Task: estimate the r²SCAN result for B-doped Ge (Fd-3m, 3.12 at.% substitutional B, 1.4×10²¹ cm⁻³) (periodic array of neutral dopants, at the undoped r2SCAN lattice, no spin-orbit coupling, conduction band edge taken at L) (remark: not checked against measurements).
Answer: band velocity relative to the undoped band's (corrected for the array's band folding, at the Fermi surface) 0.98, spectral weight kept by the unfolded band (at the Fermi surface) 98 %, share of the band on B (at the Fermi surface) 2.3 % and share of the band on the replaced atom before doping (at the Fermi surface) 3.1 %

Q: What does HSE06 on r2SCAN geometries give for 4H-SiC:Te (P63mc, [Te] = 1.3×10²¹ cm⁻³, 2.78% of Si sites) (periodic array of neutral dopants, site beside 4 C (quasi-cubic), at the undoped r2SCAN lattice, site symmetry m, no spin-orbit coupling) (remark: not checked against measurements; another form is close in energy, and other methods may prefer it)?
A: The band velocity relative to the undoped band's (corrected for the array's band folding, conduction band, at the level that one electron per dopant would reach) is 0.89, the spectral weight kept by the unfolded band (conduction band, at the level that one electron per dopant would reach) is 78 %, the share of the band on Te (conduction band, at the level that one electron per dopant would reach) is 15 % and the share of the band on the replaced atom before doping (conduction band, at the level that one electron per dopant would reach) is 1.9 %.

Task: estimate the LAK on r2SCAN geometries result for SnO₂:Pb (P42/mnm, 4.17% of the Sn sublattice, [Pb] = 1.1×10²¹ cm⁻³) (periodic array of neutral dopants, at the undoped r2SCAN lattice, no spin-orbit coupling) (remark: not checked against measurements).
Answer: band velocity relative to the undoped band's (corrected for the array's band folding, conduction band, at the level that one electron per dopant would reach) 0.94, spectral weight kept by the unfolded band (conduction band, at the level that one electron per dopant would reach) 72 %, share of the band on Pb (conduction band, at the level that one electron per dopant would reach) 19 % and share of the band on the replaced atom before doping (conduction band, at the level that one electron per dopant would reach) 2.3 %

Task: estimate the HSE06 on r2SCAN geometries result for the 3C polytype of SiC (F-43m) with gallium substituting for 3.7% of the silicon at a dopant density of 1.8×10²¹ cm⁻³ (periodic array of neutral dopants, at the undoped r2SCAN lattice, no spin-orbit coupling) (remark: not checked against measurements).
Answer: band velocity relative to the undoped band's (corrected for the array's band folding, at the Fermi surface) 0.94, spectral weight kept by the unfolded band (at the Fermi surface) 78 %, share of the band on Ga (at the Fermi surface) 7.2 % and share of the band on the replaced atom before doping (at the Fermi surface) 1.0 %

Q: What does LAK on r2SCAN geometries give for P-4m2 Si₃Ge with 4.17% P substitution on the Si sublattice (1.5×10²¹ cm⁻³) (ordered alloy, periodic array of neutral dopants, site beside 4 Si, at the undoped r2SCAN lattice, site symmetry -42m, no spin-orbit coupling) (remark: not checked against measurements; another form is close in energy, and other methods may prefer it)?
A: The band velocity relative to the undoped band's (corrected for the array's band folding, at the Fermi surface) is 0.96, the spectral weight kept by the unfolded band (at the Fermi surface) is 95 %, the share of the band on P (at the Fermi surface) is 5.6 % and the share of the band on the replaced atom before doping (at the Fermi surface) is 2.2 %.

Q: What does r²SCAN give for the 3C polytype of SiC (F-43m) with antimony substituting for 3.12% of the silicon at a dopant density of 1.5×10²¹ cm⁻³ (periodic array of neutral dopants, at the undoped r2SCAN lattice, no spin-orbit coupling) (remark: not checked against measurements)?
A: The band velocity relative to the undoped band's (corrected for the array's band folding, at the Fermi surface) is 0.99, the spectral weight kept by the unfolded band (at the Fermi surface) is 99 %, the share of the band on Sb (at the Fermi surface) is 8.2 % and the share of the band on the replaced atom before doping (at the Fermi surface) is 2.3 %.

Q: What does r²SCAN give for Si₃Ge (space group P-4m2) in which B replaces 0.694% of the Si atoms (2.5×10²⁰ cm⁻³) (ordered alloy, periodic array of neutral dopants, site beside 4 Si, at the undoped r2SCAN lattice, site symmetry -42m, no spin-orbit coupling) (remark: not checked against measurements; another form is close in energy, and other methods may prefer it)?
A: The band velocity relative to the undoped band's (corrected for the array's band folding, at the Fermi surface) is 0.99, the spectral weight kept by the unfolded band (at the Fermi surface) is 99 %, the share of the band on B (at the Fermi surface) is 0.8 % and the share of the band on the replaced atom before doping (at the Fermi surface) is 0.5 %.

Q: What does r²SCAN give for the 3C polytype of SiC (F-43m) with arsenic substituting for 3.12% of the carbon at a dopant density of 1.5×10²¹ cm⁻³ (periodic array of neutral dopants, at the undoped r2SCAN lattice, no spin-orbit coupling) (remark: not checked against measurements)?
A: The band velocity relative to the undoped band's (corrected for the array's band folding, at the Fermi surface) is 1.01, the spectral weight kept by the unfolded band (at the Fermi surface) is 87 %, the share of the band on As (at the Fermi surface) is 3.0 % and the share of the band on the replaced atom before doping (at the Fermi surface) is 0.9 %.

Q: What does r²SCAN give for 3C-SiC (F-43m) with P on 6.25% of the Si sites (3.0×10²¹ cm⁻³) (periodic array of neutral dopants, at the undoped r2SCAN lattice, no spin-orbit coupling) (remark: not checked against measurements)?
A: The band velocity relative to the undoped band's (corrected for the array's band folding, at the Fermi surface) is 0.97, the spectral weight kept by the unfolded band (at the Fermi surface) is 98 %, the share of the band on P (at the Fermi surface) is 9.1 % and the share of the band on the replaced atom before doping (at the Fermi surface) is 4.7 %.

Q: What does LAK on r2SCAN geometries give for InP (F-43m) with Te on 6.25% of the P sites (1.2×10²¹ cm⁻³) (periodic array of neutral dopants, at the undoped r2SCAN+rVV10 lattice, no spin-orbit coupling) (remark: not checked against measurements)?
A: The band velocity relative to the undoped band's (corrected for the array's band folding, at the Fermi surface) is 1.01, the spectral weight kept by the unfolded band (at the Fermi surface) is 83 %, the share of the band on Te (at the Fermi surface) is 1.7 % and the share of the band on the replaced atom before doping (at the Fermi surface) is 2.6 %.

Task: estimate the r²SCAN result for the R3m phase of InGaZnO₄ with aluminum impurities occupying 6.25% of the gallium lattice sites (7.7×10²⁰ per cm³) (crystal with Ga and Zn in separate layers, periodic array of neutral dopants, at the undoped r2SCAN lattice, no spin-orbit coupling) (remark: not checked against measurements).
Answer: band velocity relative to the undoped band's (corrected for the array's band folding, conduction band, at the level that one electron per dopant would reach) 0.99, spectral weight kept by the unfolded band (conduction band, at the level that one electron per dopant would reach) 100 %, share of the band on Al (conduction band, at the level that one electron per dopant would reach) 0.3 % and share of the band on the replaced atom before doping (conduction band, at the level that one electron per dopant would reach) 1.0 %

Q: What does LAK on r2SCAN geometries give for the 3C polytype of SiC (F-43m) with tin substituting for 3.12% of the silicon at a dopant density of 1.5×10²¹ cm⁻³ (periodic array of neutral dopants, at the undoped r2SCAN lattice, no spin-orbit coupling) (remark: not checked against measurements)?
A: The band velocity relative to the undoped band's (corrected for the array's band folding, conduction band, at the level that one electron per dopant would reach) is 0.99, the spectral weight kept by the unfolded band (conduction band, at the level that one electron per dopant would reach) is 97 %, the share of the band on Sn (conduction band, at the level that one electron per dopant would reach) is 3.3 % and the share of the band on the replaced atom before doping (conduction band, at the level that one electron per dopant would reach) is 2.3 %.

Task: estimate the TASK on r2SCAN geometries result for InGaZnO4 (R3m) with Zr on 11.1% of the Ga sites (1.4×10²¹ cm⁻³) (crystal with Ga and Zn in separate layers, periodic array of neutral dopants, at the undoped r2SCAN lattice, no spin-orbit coupling) (remark: not checked against measurements).
Answer: band velocity relative to the undoped band's (corrected for the array's band folding, at the Fermi surface) 0.99, spectral weight kept by the unfolded band (at the Fermi surface) 96 %, share of the band on Zr (at the Fermi surface) 1.1 % and share of the band on the replaced atom before doping (at the Fermi surface) 2.1 %

Q: What does TASK on r2SCAN geometries give for SiGe (F-43m) with P replacing 0.926% of the Ge atoms (2.2×10²⁰ cm⁻³) (ordered alloy, periodic array of neutral dopants, at the undoped r2SCAN lattice, no spin-orbit coupling) (remark: not checked against measurements)?
A: The band velocity relative to the undoped band's (corrected for the array's band folding, at the Fermi surface) is 0.98, the spectral weight kept by the unfolded band (at the Fermi surface) is 94 %, the share of the band on P (at the Fermi surface) is 2.4 % and the share of the band on the replaced atom before doping (at the Fermi surface) is 0.5 %.

Q: What does LAK on r2SCAN geometries give for Fd-3m Ge_(1−x)Sb_x with x = 0.463% (2.0×10²⁰ substitutional Sb atoms per cm³) (periodic array of neutral dopants, at the undoped r2SCAN lattice, no spin-orbit coupling, conduction band edge taken at L) (remark: not checked against measurements)?
A: The band velocity relative to the undoped band's (corrected for the array's band folding, at the Fermi surface) is 1, the spectral weight kept by the unfolded band (at the Fermi surface) is 99 %, the share of the band on Sb (at the Fermi surface) is 1.3 % and the share of the band on the replaced atom before doping (at the Fermi surface) is 0.5 %.

Task: estimate the LAK on r2SCAN geometries result for SiGe (F-43m) with C replacing 3.12% of the Ge atoms (7.3×10²⁰ cm⁻³) (ordered alloy, periodic array of neutral dopants, at the undoped r2SCAN lattice, no spin-orbit coupling) (remark: not checked against measurements).
Answer: band velocity relative to the undoped band's (corrected for the array's band folding, conduction band, at the level that one electron per dopant would reach) 0.93, spectral weight kept by the unfolded band (conduction band, at the level that one electron per dopant would reach) 74 %, share of the band on C (conduction band, at the level that one electron per dopant would reach) 3.4 % and share of the band on the replaced atom before doping (conduction band, at the level that one electron per dopant would reach) 1.7 %

Q: What does LAK on r2SCAN geometries give for Fd-3m Si_(1−x)Ge_x with x = 0.463% (2.3×10²⁰ substitutional Ge atoms per cm³) (periodic array of neutral dopants, at the undoped r2SCAN lattice, no spin-orbit coupling) (remark: not checked against measurements; the relaxation didn't fully converge)?
A: The band velocity relative to the undoped band's (corrected for the array's band folding, conduction band, at the level that one electron per dopant would reach) is 1, the spectral weight kept by the unfolded band (conduction band, at the level that one electron per dopant would reach) is 100 %, the share of the band on Ge (conduction band, at the level that one electron per dopant would reach) is 0.6 % and the share of the band on the replaced atom before doping (conduction band, at the level that one electron per dopant would reach) is 0.5 %.

Task: estimate the TASK on r2SCAN geometries result for R3m-phase InGaZnO₄ doped on the Ga site at Hf/(Hf + Ga) = 25 at.% (3.1×10²¹ Hf atoms/cm³) (crystal with Ga and Zn in separate layers, periodic array of neutral dopants, at the undoped r2SCAN lattice, no spin-orbit coupling) (remark: not checked against measurements).
Answer: band velocity relative to the undoped band's (corrected for the array's band folding, at the Fermi surface) 1.03, spectral weight kept by the unfolded band (at the Fermi surface) 93 %, share of the band on Hf (at the Fermi surface) 1.9 % and share of the band on the replaced atom before doping (at the Fermi surface) 4.8 %

Q: What does r²SCAN give for the Ia-3 phase of In₂O₃ with chlorine incorporated at 2.08% of its oxygen sites (9.5×10²⁰ dopants per cm³) (periodic array of neutral dopants, at the undoped r2SCAN lattice, no spin-orbit coupling) (remark: not checked against measurements)?
A: The band velocity relative to the undoped band's (corrected for the array's band folding, at the Fermi surface) is 0.99, the spectral weight kept by the unfolded band (at the Fermi surface) is 98 %, the share of the band on Cl (at the Fermi surface) is 0.9 % and the share of the band on the replaced atom before doping (at the Fermi surface) is 0.9 %.

Task: estimate the r²SCAN result for Fd-3m Si_(1−x)B_x with x = 1.85% (9.2×10²⁰ substitutional B atoms per cm³) (periodic array of neutral dopants, at the undoped r2SCAN lattice, no spin-orbit coupling) (remark: not checked against measurements).
Answer: band velocity relative to the undoped band's (corrected for the array's band folding, at the Fermi surface) 1, spectral weight kept by the unfolded band (at the Fermi surface) 99 %, share of the band on B (at the Fermi surface) 2.6 % and share of the band on the replaced atom before doping (at the Fermi surface) 1.9 %

Q: What does r2SCAN on r2SCAN+rVV10 geometries give for 2H-MoTe2 (P63/mmc) with Nb on 3.12% of the Mo sites (4.1×10²⁰ cm⁻³) (bulk layered crystal, periodic array of neutral dopants, at the undoped r2SCAN+rVV10 lattice, no spin-orbit coupling) (remark: not checked against measurements)?
A: The band velocity relative to the undoped band's (corrected for the array's band folding, at the Fermi surface) is 0.98, the spectral weight kept by the unfolded band (at the Fermi surface) is 77 %, the share of the band on Nb (at the Fermi surface) is 5.1 % and the share of the band on the replaced atom before doping (at the Fermi surface) is 2.4 %.

Task: estimate the r²SCAN result for ZnO (P63mc) with La on 2.78% of the Zn sites (1.2×10²¹ cm⁻³) (periodic array of neutral dopants, at the undoped r2SCAN lattice, no spin-orbit coupling) (remark: not checked against measurements).
Answer: band velocity relative to the undoped band's (corrected for the array's band folding, at the Fermi surface) 0.99, spectral weight kept by the unfolded band (at the Fermi surface) 94 %, share of the band on La (at the Fermi surface) 1.4 % and share of the band on the replaced atom before doping (at the Fermi surface) 1.2 %

Task: estimate the TASK on r2SCAN geometries result for Si-doped Ge (Fd-3m, 3.12 at.% substitutional Si, 1.4×10²¹ cm⁻³) (periodic array of neutral dopants, at the undoped r2SCAN lattice, no spin-orbit coupling, conduction band edge taken at L) (remark: not checked against measurements).
Answer: band velocity relative to the undoped band's (corrected for the array's band folding, conduction band, at the level that one electron per dopant would reach) 0.99, spectral weight kept by the unfolded band (conduction band, at the level that one electron per dopant would reach) 99 %, share of the band on Si (conduction band, at the level that one electron per dopant would reach) 2.6 % and share of the band on the replaced atom before doping (conduction band, at the level that one electron per dopant would reach) 3.1 %

Q: What does r²SCAN give for Zn-doped GaAs (F-43m, 6.25% of Ga sites substituted, 1.4×10²¹ cm⁻³) (periodic array of neutral dopants, at the undoped r2SCAN lattice, no spin-orbit coupling) (remark: not checked against measurements)?
A: The band velocity relative to the undoped band's (corrected for the array's band folding, at the Fermi surface) is 0.99, the spectral weight kept by the unfolded band (at the Fermi surface) is 89 %, the share of the band on Zn (at the Fermi surface) is 4.2 % and the share of the band on the replaced atom before doping (at the Fermi surface) is 1.8 %.

Task: estimate the LAK on r2SCAN geometries result for β-Ga2O3 (C2/m) with Mo on 1.67% of the Ga sites (6.3×10²⁰ cm⁻³) (periodic array of neutral dopants, site beside 6 O, at the undoped r2SCAN lattice, no spin-orbit coupling) (remark: not checked against measurements).
Answer: band velocity relative to the undoped band's (corrected for the array's band folding, conduction band, at the level that one electron per dopant would reach) 0.99, spectral weight kept by the unfolded band (conduction band, at the level that one electron per dopant would reach) 98 %, share of the band on Mo (conduction band, at the level that one electron per dopant would reach) 0.4 % and share of the band on the replaced atom before doping (conduction band, at the level that one electron per dopant would reach) 0.9 %

Q: What does HSE06 on r2SCAN geometries give for Si-doped InP (F-43m, 6.25% of In sites substituted, 1.2×10²¹ cm⁻³) (periodic array of neutral dopants, at the undoped r2SCAN+rVV10 lattice, no spin-orbit coupling) (remark: not checked against measurements)?
A: The band velocity relative to the undoped band's (corrected for the array's band folding, at the Fermi surface) is 0.96, the spectral weight kept by the unfolded band (at the Fermi surface) is 74 %, the share of the band on Si (at the Fermi surface) is 7.9 % and the share of the band on the replaced atom before doping (at the Fermi surface) is 3.5 %.

Task: estimate the HSE06 on r2SCAN geometries result for GaAs (F-43m) with Si replacing 3.7% of the Ga atoms (8.1×10²⁰ cm⁻³) (periodic array of neutral dopants, at the undoped r2SCAN lattice, no spin-orbit coupling) (remark: not checked against measurements).
Answer: band velocity relative to the undoped band's (corrected for the array's band folding, at the Fermi surface) 1, spectral weight kept by the unfolded band (at the Fermi surface) 79 %, share of the band on Si (at the Fermi surface) 8.7 % and share of the band on the replaced atom before doping (at the Fermi surface) 2.3 %

Task: estimate the LAK on r2SCAN geometries result for R3m-phase InGaZnO₄ doped on the O site at Se/(Se + O) = 6.25 at.% (3.1×10²¹ Se atoms/cm³) (crystal with Ga and Zn in separate layers, periodic array of neutral dopants, site beside 1 Ga and 3 Zn, at the undoped r2SCAN lattice, site symmetry 3m, no spin-orbit coupling) (remark: not checked against measurements; another form is close in energy, and other methods may prefer it).
Answer: band velocity relative to the undoped band's (corrected for the array's band folding, conduction band, at the level that one electron per dopant would reach) 0.99, spectral weight kept by the unfolded band (conduction band, at the level that one electron per dopant would reach) 86 %, share of the band on Se (conduction band, at the level that one electron per dopant would reach) 2.5 % and share of the band on the replaced atom before doping (conduction band, at the level that one electron per dopant would reach) 2.6 %

Q: What does r²SCAN give for 3C-SiC (F-43m) with As on 3.12% of the Si sites (1.5×10²¹ cm⁻³) (periodic array of neutral dopants, at the undoped r2SCAN lattice, no spin-orbit coupling) (remark: not checked against measurements)?
A: The band velocity relative to the undoped band's (corrected for the array's band folding, at the Fermi surface) is 0.99, the spectral weight kept by the unfolded band (at the Fermi surface) is 99 %, the share of the band on As (at the Fermi surface) is 4.5 % and the share of the band on the replaced atom before doping (at the Fermi surface) is 2.3 %.

Task: estimate the r²SCAN result for R3m-phase InGaZnO₄ doped on the In site at Tl/(Tl + In) = 25 at.% (3.1×10²¹ Tl atoms/cm³) (crystal with Ga and Zn in separate layers, periodic array of neutral dopants, at the undoped r2SCAN lattice, no spin-orbit coupling) (remark: not checked against measurements).
Answer: band velocity relative to the undoped band's (corrected for the array's band folding, conduction band, at the level that one electron per dopant would reach) 0.98, spectral weight kept by the unfolded band (conduction band, at the level that one electron per dopant would reach) 73 %, share of the band on Tl (conduction band, at the level that one electron per dopant would reach) 26 % and share of the band on the replaced atom before doping (conduction band, at the level that one electron per dopant would reach) 6.0 %

Task: estimate the r²SCAN result for heavily antimony-doped SnO₂ (P42/mnm) with 3.12% tin-site substitution (8.6×10²⁰ cm⁻³) (periodic array of neutral dopants, at the undoped r2SCAN lattice, no spin-orbit coupling) (remark: not checked against measurements).
Answer: band velocity relative to the undoped band's (corrected for the array's band folding, at the Fermi surface) 1, spectral weight kept by the unfolded band (at the Fermi surface) 94 %, share of the band on Sb (at the Fermi surface) 5.9 % and share of the band on the replaced atom before doping (at the Fermi surface) 1.7 %

Task: estimate the TASK on r2SCAN geometries result for InGaZnO4 (R3m) with Sb on 25% of the In sites (3.1×10²¹ cm⁻³) (crystal with Ga and Zn in separate layers, periodic array of neutral dopants, at the undoped r2SCAN lattice, no spin-orbit coupling) (remark: not checked against measurements).
Answer: band velocity relative to the undoped band's (corrected for the array's band folding, conduction band, at the level that one electron per dopant would reach) 0.92, spectral weight kept by the unfolded band (conduction band, at the level that one electron per dopant would reach) 75 %, share of the band on Sb (conduction band, at the level that one electron per dopant would reach) 7.4 % and share of the band on the replaced atom before doping (conduction band, at the level that one electron per dopant would reach) 5.8 %